We ran r²SCAN on In2 Pt3 Sr1 (space group P6mm) and found that its enthalpy of formation is -0.78 eV per atom.

When As2 Fe3 Sc3 Si1 (space group P-62m) is calculated with r²SCAN, the enthalpy of formation is -0.82 eV per atom.

We ran r2SCANh on Cs4 Cu2 Pd1 S6 (space group P-1) and found that its enthalpy of formation is -0.87 eV per atom.

When As2 H1 Na2 Ti2 (space group I4/mmm) is calculated with r2SCAN+rVV10, the enthalpy of formation is -0.78 eV per atom.

We ran r²SCAN on Au4 Tl3 (space group R-3m) and found that its enthalpy of formation is -0.02 eV per atom.

When Th2N2ClF (space group R3m) is calculated with HSE06, the enthalpy of formation is -2.60 eV per atom.

When Tc1 W1 (space group Pm-3m) is calculated with r²SCAN, the enthalpy of formation is 0.05 eV per atom.

We ran r²SCAN on H4 In1 Rb1 (space group I41/a) and found that its enthalpy of formation is -0.13 eV per atom.

When cubic RbGeBr3 (space group Pm-3m) is calculated with r²SCAN, the enthalpy of formation is -1.17 eV per atom.

We ran r²SCAN on Sn4 Sr1 (space group Cmcm) and found that its enthalpy of formation is -0.29 eV per atom.

We ran r²SCAN on Ga3 Y1 (space group Pm-3m) and found that its enthalpy of formation is -0.54 eV per atom.

When Ba1 Li1 Sn3 (space group R-3m) is calculated with r²SCAN, the enthalpy of formation is -0.52 eV per atom.